Simulation summary

CuSrRbC4 [R3m] was studied in DFT (r2SCAN), where its formation energy equals 0.25 eV/atom.